Computed values

We ran r2SCAN+rVV10 on NbTe3 in P2_1/m and found that its computed band gap with SOC is 0.00 eV.
We ran r2SCAN meta-GGA on Gd2B3C2 in Cmmm and found that its single-crystal elastic constant C11 is 269 GPa, its single-crystal elastic constant C12 is 7.0 GPa, its single-crystal elastic constant C13 is 104 GPa, its single-crystal elastic constant C22 is 566 GPa, its single-crystal elastic constant C23 is 27.0 GPa and its single-crystal elastic constant C33 is 264 GPa.
When Ga2InBa6 in Immm is calculated with r2SCAN meta-GGA, the magnetic moment per atom is 0.11 Bohr magnetons per atom.
When GaNiMo in Imma is calculated with r2SCAN meta-GGA, the ρλ product along the least favorable axis is 18.8 ×10⁻¹⁶ Ω m².
When Bi2PdSc6 in P-62m is calculated with r2SCAN meta-GGA, the total spin magnetic moment with spin-orbit coupling is 4.53 μB per formula unit.
We ran r2SCAN+U on Fe2CeCs2O6 in R-3m and found that its energy above the ground-state hull is 253 meV atom⁻¹ and its ρ is 4.76 g cm⁻³.
When FeNb2 in I4/mcm is calculated with r2SCAN meta-GGA, the magnetic moment per atom is 0.00 Bohr magnetons per atom.
We ran r2SCAN meta-GGA on Ga4PtIr3Sr2 in P-4m2 and found that its Ir 5d PDOS per atom integrated over occupied states is 8.3, its occupied Ir 5d band center relative to the Fermi level is -2.44 eV, its Pt 5d PDOS per atom integrated over occupied states is 9.0, its occupied Pt 5d band center relative to the Fermi level is -3.61 eV, its Ga 4s PDOS per atom integrated over occupied states is 1.3 and its occupied Ga 4s band center relative to the Fermi level is -6.91 eV.
We ran r2SCAN+rVV10 shifted to the HSE06 gap on ordered Sr0.5Ca0.5Te in R-3m and found that its computed absorption onset energy minus bandgap is 1.01 eV, its photon energy hν at the 10 per micron onset of direct absorption is 3.44 eV, its direct-transition absorption coefficient α(589 nm) is 0.00 per μm and its maximum theoretical PV efficiency for a 0.5-micrometer-thick absorber (direct absorption only) is 1.3 %.
When InTi4C2Sb in P-6m2 is calculated with r2SCAN meta-GGA, the volume-normalized absorption cross section of a small nanosphere in water (400–700 nm) is 16 μm²/μm³ and the volume-normalized absorption cross section of a small nanosphere in water (700–1350 nm) is 5.1 μm²/μm³.
When Cd3NaRb4F12 in Im-3m is calculated with r2SCAN meta-GGA, the N(EF) is 0.31 per eV per atom.
We ran HSE06 hybrid DFT on Sn2OBr2 in C2/m and found that its computed minimum direct band gap is 2.27 eV, its computed band gap with SOC is 2.06 eV and its computed direct gap Eg,dir with spin-orbit coupling included is 2.24 eV.
When CoNi2Be3 in Cmmm is calculated with r2SCAN meta-GGA, the spectral reflectance R(λ) at 450 nm is 56 %, the spectral reflectance R(λ) at 550 nm is 57 %, the spectral reflectance R(λ) at 633 nm is 57 % and the spectral reflectance R(λ) at 650 nm is 57 %.
When ZrPdTe2 in P3m1 is calculated with r2SCAN+rVV10, the average Bader charge of Pd is -0.75 e, the average Bader charge of Zr is 1.78 e and the average Bader charge of Te is -0.52 e.
When C16H14BN6Tl in P2_1 is calculated with r2SCAN+rVV10, the single-crystal elastic constant C44 is 4.7 GPa, the single-crystal elastic constant C55 is 7.5 GPa, the single-crystal elastic constant C66 is 7.3 GPa, the single-crystal elastic constant C15 is 0.6 GPa, the single-crystal elastic constant C25 is -2.2 GPa and the single-crystal elastic constant C35 is -0.4 GPa.
We ran r2SCAN meta-GGA on Mg2LaGeSi in I4mm and found that its Drude plasma energy ħΩ_p is 4.70 eV, its vF,rms is 6.53 ×10⁵ m/s, its ρ0 × λ is 15.2 ×10⁻¹⁶ Ω m², its ωp,min is 3.28 eV, its maximum plasma frequency is 6.70 eV and its electrical resistivity times electron mean free path (ρ·λ) for transport along the best axis is 7.98 ×10⁻¹⁶ Ω m².